Formula & Symmetry & Case & Functional & Result \\
\hline
Sn4Ge2Se3Te3 & No. 6 & Au substitutional on Ge (next to 1 Se and 5 Te), substituted fraction x = 1/4 & r²SCAN+rVV10 & ΔE_sub 0.42 eV \\
RhRu2 & No. 164 & - & PW91 & density of states within about 0.2 eV of the Fermi energy 1.061 states/eV per atom; average Fermi velocity 5.192 10⁵ m/s \\